vdW-DF-cx predicts that hexagonal Y<sub>3</sub>PtZn<sub>3</sub>Si<sub>2</sub> (yttrium platinum zinc silicide) (P-62m, hexagonal) has a density of states within about 0.2 eV of the Fermi energy of 0.431 states/eV per atom.
PBEsol predicts that monoclinic PNO (Cc, monoclinic) (biaxial ε<sub>∥</sub> = +3%, (001) plane) has a calculated bandgap of 4.87 eV.
PBEsol gives monoclinic Au<sub>2</sub>Te<sub>2</sub>Se (C2/m, monoclinic) a formation energy of -0.03 eV per atom.
HSE06 gives RbCsTe (P4/nmm) a cell volume per atom of 51.7 Å^3/atom.
r2SCAN gives orthorhombic HfNbV<sub>2</sub>C<sub>4</sub> (hafnium niobium vanadium carbide) (Cmmm, orthorhombic) a formation energy of -0.63 eV per atom.
r2SCAN predicts that tetragonal Ba<sub>2</sub>Ca<sub>2</sub>As<sub>2</sub>O (I4/mmm, tetragonal) (remark: without LO-TO splitting) has a highest Γ-point phonon frequency of 323 cm⁻¹.
r2SCAN+SOC predicts that trigonal intermetallic Ti<sub>2</sub>PtAl<sub>3</sub> (P3m1, trigonal) has a calculated bandgap of 0.00 eV.
rev-vdW-DF2 predicts that MnIr2Ga (Fm-3m) has a wavenumber of the lowest-lying optical phonon at the Brillouin zone centre (negative if imaginary) of 140.9 cm⁻¹.
r2SCAN predicts that tetragonal Ca<sub>2</sub>AgInTe<sub>4</sub> (calcium silver indium telluride) (I-42m, tetragonal) has a wavenumber of the lowest-lying optical phonon at the Brillouin zone centre (negative if imaginary) of 29.84 cm⁻¹, an average lattice thermal conductivity at room temperature of 0.744 W/(m K), a κ<sub>lat</sub> ⊥ c at room temperature of 0.862 W/(m K), a κ<sub>ph</sub> ∥ c at room temperature of 0.508 W/(m K) and a lattice thermal conductivity (κ<sub>xx</sub> + κ<sub>yy</sub> + κ<sub>zz</sub>)/3 at room temperature with one isotope per element of 0.747 W/(m K).
SOGGA11 predicts that tetragonal intermetallic MgCuZn<sub>2</sub> (I-4m2, tetragonal) (at the lattice parameters of MgAgZn<sub>2</sub>) has a density of states within about 0.2 eV of the Fermi energy of 0.309 states/eV per atom and an average electron speed at the Fermi level of 9.858 10⁵ m/s.
HSE06 predicts that FeIn (Cmmm) has a calculated bandgap of 0.00 eV.
PET-OMat-S+D3(BJ) (machine-learned potential) gives tetragonal Ga<sub>4</sub>BSb<sub>5</sub> (I-4m2, tetragonal) an elastic constant C<sub>44</sub> of 40.27 GPa, a Poisson's ratio (Voigt–Reuss–Hill average) of 0.268, an empirical-model Hv of 4.857 GPa, a polycrystalline P-wave velocity of 4.231 km s⁻¹, a transverse sound velocity v<sub>t</sub> of the polycrystalline aggregate of 2.384 km s⁻¹ and a Debye temperature (elastic) of 265.3 K.
PBEsol gives orthorhombic BaCaIrAgN (Imma, orthorhombic) (under biaxial strain of +1% in the (001) plane, other dimensions fixed) a calculated bandgap of 0.00 eV.
r2SCAN+rVV10 predicts that trigonal GaSnIO<sub>6</sub> (P312, trigonal) has a calculated bandgap of 1.11 eV.
PBEsol gives rhombohedral V<sub>2</sub>CGe (R3m, rhombohedral) a formation energy of -0.56 eV per atom.
PET-OMat-S (machine-learned potential) predicts that monoclinic intermetallic Sc<sub>4</sub>Zr<sub>2</sub>Pd<sub>5</sub>Pt (C2/m, monoclinic) has a bulk modulus B<sub>0</sub> of 116 GPa.
PBEsol predicts that BaAl2O4 (C2) (-1.2% uniaxial strain along [001]) has a static ε<sub>r</sub> of 12.7.
PBEsol gives YScAl2N4 (C2/m) (+3% biaxial strain in the (001) plane) a calculated bandgap of 0.72 eV.
r2SCAN gives NaAgS (F-43m) a hole effective mass m<sub>h</sub>* harmonically averaged over directions of 0.351 m0.
HSE06 gives monoclinic CsVS<sub>2</sub> (cesium vanadium sulfide) (C2/c, monoclinic) (remark: doubtful: the run may have ended in a false, metastable or unconverged electronic or spin state) a calculated bandgap of 0.00 eV.
PBEsol predicts that In6AlAs6P (R3m) has a formation energy of -0.22 eV per atom.
r2SCAN+SOC predicts that SrAu2MgSn (I-4m2) (on the lattice of SrAu2ZnSn) has a density of states within about 0.2 eV of the Fermi energy of 0.504 states/eV per atom.
HSE06 predicts that rhombohedral Ti<sub>2</sub>Ge<sub>5</sub>C<sub>7</sub> (R3m, rhombohedral) has a wavenumber of the lowest-lying optical phonon at the Brillouin zone centre (negative if imaginary) of 57.53 cm⁻¹.
revTPSS predicts that HfZrSe10 (Amm2) (remark: doubtful: it includes the strain energy of another functional's geometry) has a formation energy of -0.74 eV per atom.